r2SCAN predicts that the hydrogen-nitrogen pair (Hᵢ–N_O) in monoclinic hafnium oxide (O site, CN = 3 (Hf), d_avg = 2.08 Å, M = 1 μB (q = +3), 0 μB (q = +2), metastable at q = +3) (remark: it has rearranged away from the named sites; one charge is never the lowest (negative U); the pair isn't bound at some charges; one charge would lose its carrier to a band; the host also self-traps holes; such energies were too low in their lab check) has a Franck-Condon photoionization energy for hole release from charge +3 of 1.13 eV.